Computed values

tetragonal AgZn₂AlS₄ (space group No. 121), start: r²SCAN, carriers: electrons; G₀W₀@r2SCAN; G0W0 electron effective mass along the lightest direction: 0.21 m0; maximum eigenvalue of the G0W0 electron effective mass tensor: 0.22 m0; assured m*_DOS,e (G₀W₀): 0.21 m0; electron complexity factor (G0W0): 1; assured electron complexity factor (G0W0): 1
monoclinic ordered CdSe₀.₂S₀.₈ (space group No. 4), start: r²SCAN, carriers: electrons; G₀W₀@r2SCAN; G0W0 electron effective mass along the lightest direction: 0.15 m0; maximum eigenvalue of the G0W0 electron effective mass tensor: 0.16 m0; assured m*_DOS,e (G₀W₀): 0.15 m0; electron complexity factor (G0W0): 1; assured electron complexity factor (G0W0): 1
monoclinic Ag₂HgGeTeSe₃ (space group No. 8), start: HSE06, carriers: electrons; G₀W₀@HSE06; G0W0 electron effective mass along the lightest direction: 0.08 m0; maximum eigenvalue of the G0W0 electron effective mass tensor: 0.11 m0; G0W0 electron density-of-states effective mass: 0.08 m0; assured m*_DOS,e (G₀W₀): 0.08 m0; electron complexity factor (G0W0): 0.8; assured electron complexity factor (G0W0): 0.8
orthorhombic ScInTe₃ (space group No. 36), start: r²SCAN, carriers: electrons; G₀W₀@r2SCAN; G0W0 electron effective mass along the lightest direction: 0.20 m0; assured m*_DOS,e (G₀W₀): 2.12 m0; electron complexity factor (G0W0): 9.4; assured electron complexity factor (G0W0): 9.4
tetragonal ordered CdTe₀.₂₅Se₀.₇₅ (space group No. 121), start: r²SCAN, carriers: electrons; G₀W₀@r2SCAN; G0W0 electron effective mass along the lightest direction: 0.11 m0; maximum eigenvalue of the G0W0 electron effective mass tensor: 0.11 m0; assured m*_DOS,e (G₀W₀): 0.11 m0; electron complexity factor (G0W0): 0.9; assured electron complexity factor (G0W0): 0.9